crystal & symmetry & case & method & remark & result \\
\hline
cadmium tin oxide (CdSn5O6) & Pmm2 & antimony dopant on a tin site (site 2 of 3), sublattice concentration 1/10 & PBE+D3 & - & substitutional energy 0.74 eV \\
diamond (carbon) & - & (110) facet, hydrogen-terminated film, 8.8 Å thick & RPBE & - & ionisation energy 3.21 eV \\
Si2N2O & Cmc21 & (010) surface, 8.3 Å film & HSE06 & - & theoretical E_g^dir 4.473 eV \\
ordered Sc0.25Al0.75N & Pm-3m & - & GGA-PBE & - & theoretical max. energy gap near E_F 2.108 eV; theoretical E_LUMO − E_HOMO 2.108 eV \\
Sb2SeTe2 & - & neutral Se vacancy in a sheet, 35-atom cell & GGA-PBE & doubtful & CBM depth below vacuum 4.37 eV \\
intermetallic PdSn & - & film, in (010) orientation,, roughly 8 Å in thickness, outermost Pd sites occupied by Ag & GGA-PBE & - & vacuum work function 4.25 eV \\
Pd2Pt4Ge3 & Amm2 & (010) surface, 5.8 Å film & GGA-PBE & - & vacuum work function 4.72 eV \\
Bi3SbAs2Se3Te6 & - & sheet & PET-OMAD-S (machine-learned potential) & - & formation energy from the elements -0.13 eV/atom \\
calcium hafnium nickel carbide (CaHfNi2C2) & P-4m2 & neutral vacancy on the calcium sublattice, 24-atom supercell, elemental reference states & GGA-PBE & doubtful: it includes the strain energy of another functional's geometry & energy of formation 3.55 eV \\
CoCuAl & F-43m & (110) surface, 5.8 Å film & optB86b-vdW & - & vacuum work function 4.87 eV \\
AlGeNa3Se & Cc & neutral selenium self-interstitial, 24-atom supercell, elemental reference states & MS2 & doubtful: it includes the strain energy of another functional's geometry & energy of formation -1.52 eV \\
rubidium tin oxide (Rb2SnO2) & P2_12_12_1 & (100) facet, 11.8-Å-thick slab & GGA-PBEsol & - & CBM depth below vacuum 1.06 eV \\
LiC & Immm & Ca substituting for Li, under -1% of biaxial strain in the (001) plane, 1 in 32 & GGA-PBE & - & substitutional energy 1.04 eV \\
HfO2 (hafnia) & Pbca & (001) facet, 10.1-Å-thick slab & r²SCAN & - & avg. NN distance r_NN 2.029 Å; film thickness (nucleus to nucleus) 9.258 Å; shortest interatomic distance d_min 1.949 Å \\
lutetium silver selenide (LuAgSe2) & P2_12_12_1 & (001) facet, 6.7-Å-thick slab & MACE-MPA-0 (machine-learned potential) & - & surface energy per unit area 0.39 J m-2 \\
titanium molybdenum nitride (TiMoN2) & P-6m2 & carbon dopant on a nitrogen site, sublattice concentration 1/18 & LDA & - & electronic DOS in a window of about ±0.4 eV centered on the Fermi energy 0.357 states/eV per atom \\
β-NaFeO2-type lithium gallium sulfide (100) surface & - & 6.5-Å-thick slab & GGA-PBEsol & - & CBM depth below vacuum 3.52 eV \\
Sn2Ge2Te5Se3 & - & sheet & LDA & - & electronic DOS in a window of about ±0.4 eV centered on the Fermi energy 0.495 states/eV per atom \\
ordered Zn0.5Hg0.5Se0.5Te0.5 & R3m & - & PET-MAD-S 1.6+D3(BJ) (machine-learned potential) & - & formation energy from the elements -0.40 eV/atom \\
Li3SbTe4 & P-43m & neutral vacancy on the antimony sublattice, 32-atom supercell, elemental reference states & PBE+D3(BJ) & doubtful: it includes the strain energy of another functional's geometry & energy of formation 0.89 eV \\
L12 MnNi3 (111) surface & Pm-3m & 6.2-Å-thick slab & GGA-PBEsol & - & electronic DOS in a window of about ±0.2 eV centered on the Fermi energy 1.323 states/eV per atom; spin polarization ratio near the Fermi energy -35.54 %; largest on-site spin moment 3.646 Bohr magnetons \\
monoclinic Cr3Se4 (001) surface & - & 5.7-Å-thick slab & GGA-PBE & - & vacuum work function 5.13 eV \\
tantalum niobium carbide (Ta2NbC3) & I4/mmm & (001) facet, 13.5-Å-thick slab & GGA-PBE & - & avg. NN distance r_NN 2.185 Å; film thickness (nucleus to nucleus) 11.35 Å; shortest interatomic distance d_min 2.078 Å \\
intermetallic MoCo3 (111) surface & Pm-3m & 8.2-Å-thick slab & GGA-PBE & - & net spin moment 0.34 μB/atom \\
β-Ti3Au & Pm-3n & Ag substituting for Au, 1 in 8 & r²SCAN & - & substitutional energy 1.66 eV \\
RhCuAl4 & I422 & - & r²SCAN & - & electronic DOS in a window of about ±0.4 eV centered on the Fermi energy 0.378 states/eV per atom \\
purple gold (AuAl2) & - & neutral aluminum self-interstitial, Au-rich limit, 24-atom supercell & r²SCAN & - & energy of formation 2.12 eV \\
ordered Al0.5Ga0.5N & Cm & - & WC & - & volume 11.0 Å³ per atom \\
NbVN2 & Pmm2 & neutral N interstitial, 32-atom cell, from the pure elements & MACE-MPA-0 (machine-learned potential) & - & energy of formation 1.67 eV \\
ordered Al0.5In0.5N & R3m & neutral vacancy on the indium sublattice, calculated in a cell of 28 atoms & GGA-PBEsol & - & total magnetic moment per cell 3 Bohr magnetons; largest on-site spin moment 0.490 Bohr magnetons \\
ordered Hf0.75Zr0.25Se2 & C2/m & ultrathin sheet, 2-layer & r2SCAN+D3(BJ) & - & avg. NN distance r_NN 2.666 Å; z_max − z_min of the atomic positions 9.332 Å; average interlayer spacing 6.215 Å \\
ordered Zr0.5Ti0.5O2 (100) surface & Pmn2_1 & 7.8-Å-thick slab & GGA-PBEsol & - & CBM depth below vacuum 3.52 eV \\